Calculations on Ba3CeNp2O9 (P-3m1) with r2SCAN yield an electron density of states mass of 36 m_e, an effective density of conduction states at 300 K of 5.4e+21 per cm³, a distance to the next conduction band of its spin of 0.00 eV, a hole mass of 9.6 m_e, a hole density of states mass of 7.0 m_e and an effective density of valence states at 300 K of 4.7e+20 per cm³. Calculations on Sr3Ir2Ge4 (C2/m) with r2SCAN yield a nearest neighbours (Ir–Ge) of 2.37 Å, a nearest neighbours (Sr–Ge) of 3.33 Å and a nearest neighbours (Sr–Ir) of 3.37 Å. Calculations on CaY2 (I4/mmm) with r2SCAN yield a colour CIELAB (L*) of 81, a colour CIELAB (a*) of 0.00, a colour CIELAB (b*) of 2 and a colour CIELAB (C*) of 2. Calculations on La3Pd8Ag (R3m) with r2SCAN yield a colour CIELAB (L*) of 77, a colour CIELAB (a*) of 1, a colour CIELAB (b*) of 0.00 and a colour CIELAB (C*) of 1. Calculations on CsC6 (P6_3/mmc) with r2SCAN yield a unscreened plasma energy of free electrons of 4.85 eV, a least unscreened plasma energy over polarisations of 2.22 eV, a lowest plasmon of 2.60 eV, a width of clear window above plasmon of 0.36 eV, a plasmonic quality −ε1/ε2 at 633 nm of 4.5 and a sunlight absorbed by an opaque piece of 43 %. Calculations on Na3Cu3P2 (R-3m) with r2SCAN yield a formation energy of -0.4 eV per atom. With r2SCAN+U, we obtain for K2CuP2O7 (P-42_1m) an electrons per atom (filled shells, O 2p) of 5.1 and a band centre from the valence band top (filled shells, O 2p) of -2.73 eV. With r2SCAN+U, we obtain for AcNbVO6 (C2) a nearest neighbours (V–O) of 1.87 Å, a nearest neighbours (Nb–O) of 1.96 Å and a nearest neighbours (Ac–O) of 2.51 Å.